r2SCAN+rVV10 run on Si(100)-(2×1), with one H on each dimer atom, etch step (*Si)2(*SiH)SiCl + H2O(g) → (*Si)2SiCl(OH) + *SiH2 (H2O breaking the Si-Si dimer bond), 1.18 nm² cell (remark: this method missed its lab check on barriers) finished: activation barrier relative to the adsorbed reactants = 1.34 eV, barrier height relative to the separated reactants = 1.08 eV, E_a,rev = 1.98 eV, effective activation energy E_a,eff (greatest rise from any state to any later state) = 1.34 eV
rev-vdW-DF2//r2SCAN+rVV10 run on α-cristobalite SiO2(101) with 4.9 single silanols per nm², reaction O-GaEt2* + H2O → O-GaEt(OH)* + C2H6 (co-reactant's ligand exchange; following O-H* + GaEt3 → O-GaEt2* + C2H6; the grafted Ga is bonded to one O and one OH of the surface), 1.63 nm² cell (remark: r2SCAN+rVV10 missed its lab check on barriers) finished: activation barrier relative to the adsorbed state = 1.10 eV, transition state energy with respect to the isolated reactants = 0.31 eV, activation energy of the reverse reaction starting from the adsorbed products = 1.13 eV
HSE06-D3(BJ)//r2SCAN+rVV10 run on otherwise uncovered germanium (001) surface with 2×1 periodicity, reaction H* + H* → H2(g) (recombinative desorption) at the two atoms of one dimer (Ge-H and Si-H), cell cross-section 2.56 nm² parallel to the surface (remark: r2SCAN+rVV10 missed its lab check on barriers; a higher saddle may lie on the way; other bonds change too; the surface rearranged as it relaxed) finished: activation energy = 2.00 eV, activation energy of the reverse reaction starting from the adsorbed products = 0.56 eV
r2SCAN+rVV10 run on clean (110) surface of molybdenum, reaction C4H10N* → C4H9* + HN* at a full inhibitor layer of butylamine (bound by BuNH2 → C4H10N* + ½ H2; 5.9 per nm²), cell footprint 1.54 nm² (remark: this method missed its lab check on layers' densities and losses) finished: activation barrier = 1.37 eV
ωB97M-V//r2SCAN+rVV10 run on amorphous HfO2 with 6.7 OH per nm², reaction CH3O3S* + H* → MeSO3H at a full inhibitor layer of methanesulfonic acid (bound by MeSO3H + OH* → CH3SO3* + H2O; 4.2 per nm²), 1.19 nm² cell (remark: r2SCAN+rVV10 missed its lab check on layers' densities and losses; a higher saddle may lie on the way; one patch of a glass that a learned potential made) finished: activation barrier = 1.39 eV
RPBE//r2SCAN+rVV10 run on GaN(10-10) with NH2 on every surface Ga and H on every surface N, one per atom, reaction N-GaMe2* + H → N-GaMe(CH2)* + H2 (hydrogen abstraction by a radical; following N-H* + GaMe3 → N-GaMe2* + CH4; the grafted Ga is bonded to one N and one NH2 of the surface), cell cross-section 0.99 nm² parallel to the surface (remark: not checked against measurements) finished: activation barrier relative to the adsorbed state = 0.11 eV, transition state energy with respect to the isolated reactants = 0.22 eV, activation energy of the reverse reaction starting from the adsorbed products = 0.44 eV, overall energy barrier including desorption (largest rise from any state to a later one) = 0.22 eV
r2SCAN on r2SCAN+rVV10 geometries run on H-free a-SiO_xC_y with 9 at.% C (cell composition Si42C10O64), reaction Si-O + NH3 → Si-NH2 + H-O of one molecule with one Si-O bond, avg. over 3 typical bond sites (remark: barely checked against measurements; the glass is a bond-switching model; probably about 0.2 eV too low, to judge by coupled cluster on molecules; at some sites the attacked bond doesn't fully break; at some sites it includes the molecule's move from another atom, where it may react more easily) finished: activation barrier ΔE‡ referenced to the molecule's most stable precursor state at the bond = 2.06 eV
r2SCAN+rVV10 run on clean TiN(100), reaction C6H6 → C6H5* + H* (by C-H scission, with the H going to the surface's N), cell footprint 1.16 nm² (remark: this method missed its lab check on barriers; its electronic state is in doubt) finished: activation energy from the adsorbed state = 1.58 eV, TS energy relative to separated reactants = 0.79 eV
PBE0-D3(BJ) on r2SCAN+rVV10 geometries run on MgSiO3 with an amorphous structure, reaction Si-O + HF → Si-F + H-O of one molecule with one Si-O bond, for one 1.59 Å Si–O bond chosen for a low-energy transition state, attacked Si bonded to 4 O, leaving O bonded to 1 Si and 2 Mg at 90° and 135° to that bond (remark: barely checked against measurements; a learned potential made the glass; other bonds change too; probably about 0.2 eV too low, to judge by coupled cluster on molecules; the search is unsure in glasses with a metal; the highest of 2 saddles; includes the molecule's move from another atom, where it may react more easily; the attacked bond doesn't fully break) finished: activation barrier ΔE‡ referenced to the molecule's most stable precursor state at the bond = 0.77 eV
HSE06-D3(BJ)//r2SCAN+rVV10 run on otherwise H-terminated Ge(001)-(2×1) with one Sb atom as the dimer partner of the first atom, reaction Cl* + H* → HCl(g) (recombinative desorption) at neighbouring atoms of two dimers in one row (Ge-Cl and Ge-H), Sb site unoccupied by H, 2.56 nm² periodic cell (remark: r2SCAN+rVV10 missed its lab check on barriers; no saddle was found) finished: activation energy = 2.31 eV
r2SCAN+rVV10 run on otherwise H-covered 4H-SiC(000-1) with bilayer steps, reaction NH3(g) → NH2* + H* (dissociative adsorption; NH2 goes to the Si atom and H to the C atom) at an atom of a step's edge and the lower terrace's nearest (bare Si and bare C), 2.62 nm² cell (remark: this method missed its lab check on barriers; no saddle was found) finished: ΔE‡ (from the start of the path) = 0.00 eV
optB88-vdW//r2SCAN+rVV10 run on clean (110) surface of tungsten, reaction ZrCp(NMe2)3 → C11H22N3Zr* + H* (by C-H scission; ZrCp(NMe2)3 = (cyclopentadienyl)tris(dimethylamido)zirconium) at a full inhibitor layer of aniline (bound by aniline → C6H6N* + ½ H2; 2.0 per nm²), cell footprint 1.48 nm² (remark: not checked against measurements; its electronic state is in doubt) finished: activation energy from the adsorbed state = 0.75 eV
r2SCAN+rVV10 run on a-Si:H with 10 at.% H (H12Si108 model), reaction Si-H + H2 → Si-H + H2 of one molecule with one Si-H bond, avg. over 3 typical bond sites (remark: barely checked against measurements; a learned potential made the glass; probably about 0.2 eV too low, to judge by coupled cluster on molecules) finished: activation barrier ΔE‡ referenced to the molecule's most stable precursor state at the bond = 2.29 eV
r2SCAN+rVV10 run on H-terminated Ge(111) (one H per surface Ge atom), etch step (*Ge)3GeH + HCl(g) → (*Ge)2GeHCl + *GeH (HCl breaking the Ge-Ge back bond), computational cell spanning 1.25 nm² in the surface plane (remark: this method missed its lab check on barriers) finished: activation barrier relative to the adsorbed reactants = 1.76 eV, barrier height relative to the separated reactants = 1.62 eV, E_a,rev = 1.27 eV, effective activation energy E_a,eff (greatest rise from any state to any later state) = 1.76 eV
rev-vdW-DF2//r2SCAN+rVV10 run on OH-terminated amorphous TiO2 (4.1 OH nm⁻²), reaction C4H12NOSi* + H* → C4H13NOSi at a full inhibitor layer of bis(dimethylamino)dimethylsilane (bound by SiMe2(NMe2)2 + H* → SiC4H12N* + C2H7N; 2.0 per nm²), cell footprint 1.46 nm² (remark: r2SCAN+rVV10 missed its lab check on layers' densities and losses; a higher saddle may lie on the way; one patch of a glass that a learned potential made) finished: activation barrier = 0.84 eV
rev-vdW-DF2//r2SCAN+rVV10 run on clean (111) surface of copper, reaction SiMe3(NMe2) → C5H14NSi* + H* (by C-H scission; SiMe3(NMe2) = (dimethylamino)trimethylsilane), cell footprint 0.88 nm² (remark: r2SCAN+rVV10 missed its lab check on barriers) finished: activation energy from the adsorbed state = 0.87 eV, TS energy relative to separated reactants = 0.21 eV
rev-vdW-DF2//r2SCAN+rVV10 run on AlN(0001), with NH2 on three in four of the top Al atoms and NH3 on the rest, etch step *Al + *NH2 + HF(g) + H2O(g) → *Al-F + H2O(g) + NH3(g) (HF turning NH2 into NH3, with H2O as the proton's relay), 1.00 nm² cell (remark: not checked against measurements; the polar slab has an unscreened field) finished: activation barrier (from an intermediate) = 1.61 eV, barrier height relative to the separated reactants = 0.35 eV, activation energy E_a of the reverse reaction from an intermediate = 0.44 eV
rev-vdW-DF2//r2SCAN+rVV10 run on clean Si(001)-2x1, reaction PH3(g) → PH2* + H* (dissociative adsorption; PH2 goes to the Si atom and H to the As atom) at the two atoms of one dimer (bare Si and bare As), cell cross-section 2.36 nm² parallel to the surface (remark: r2SCAN+rVV10 missed its lab check on barriers; a higher saddle may lie on the way; the adsorbed state is at another site) finished: activation barrier relative to the adsorbed state = 1.19 eV
ωB97M-V//r2SCAN+rVV10 run on amorphous Si3N4 with 4.3×10¹⁴ cm⁻² NH2 and 4.3×10¹⁴ cm⁻² NH, reaction N-H* + AlMe3 → N-AlMe2* + CH4 (AlMe3 = trimethylaluminium), cell footprint 1.16 nm² (remark: r2SCAN+rVV10 missed its lab check on barriers; its edge-sharing tetrahedra may be unusually reactive; one patch of a glass that a learned potential made; the slab has a lower form) finished: activation energy from the adsorbed state = 1.20 eV, TS energy relative to separated reactants = -0.46 eV
RPBE//r2SCAN+rVV10 run on bare InAs(110) surface, reaction Zn (adatom) + In (top layer) → Zn (top layer) + In (adatom) (an adatom's exchange into the top layer), cell cross-section 1.57 nm² parallel to the surface (remark: not checked against measurements) finished: activation energy = 0.92 eV, E_a,rev = 1.24 eV
r2SCAN on r2SCAN+rVV10 geometries run on HfSiO4 with an amorphous structure, reaction Hf-O + NH3 → Hf-NH2 + H-O of one molecule with one Hf-O bond, for cleavage of one 1.97 Å bond chosen for its low transition- and final-state energies, with attack on Hf bound to 6 O and the leaving O bridging 2 Hf at 107° (remark: barely checked against measurements; a learned potential made the glass; other bonds change too; probably about 0.2 eV too low, to judge by coupled cluster on molecules; the search is unsure in glasses with a metal; includes the molecule's move from another atom, where it may react more easily; the attacked bond doesn't fully break) finished: activation barrier ΔE‡ referenced to the molecule's most stable precursor state at the bond = 1.79 eV
r2SCAN+rVV10 run on OH-terminated amorphous Al2O3 (7.2 OH nm⁻²), reaction HfI4 → HfI3* + I*, cell footprint 1.11 nm² (remark: this method missed its lab check on barriers; includes a surface proton's move; one patch of a glass that a learned potential made; other bonds change too; the slab has a lower form) finished: activation energy from the adsorbed state = 0.30 eV
rev-vdW-DF2//r2SCAN+rVV10 run on amorphous WO3 slab with a surface OH density of 4.1 per nm², modeling the native oxide on tungsten, reaction HfI4 → HfI3* + I*, cell footprint 1.46 nm² (remark: r2SCAN+rVV10 missed its lab check on barriers; from a constrained structure, not a true saddle; one patch of a glass that a learned potential made) finished: activation energy from the adsorbed state = 0.24 eV, TS energy relative to separated reactants = -0.83 eV
RPBE//r2SCAN+rVV10 run on bixbyite In2O3(111) ALD starting surface with 3.4 bridging hydroxyls (OH) per nm², reaction O-H* + MoO2Cl2 → O-MoO2Cl* + HCl (first ligand exchange), cell cross-section 1.78 nm² parallel to the surface (remark: r2SCAN+rVV10 missed its lab check on barriers; a more strongly bound state lies off this path) finished: activation barrier relative to the adsorbed state = 0.73 eV, overall energy barrier including desorption (largest rise from any state to a later one) = 0.73 eV